First-principles data

[r²SCAN] (102) BaCdPF surface (P4/nmm): ionization potential = 3.54 eV